{"formula": "Li3Ga2", "sg": "R-3m", "case": "(0001) surface, 9.2 Å film", "xc": "PET-OMat-S (machine-learned potential)", "surface energy [J m⁻²]": 1.64}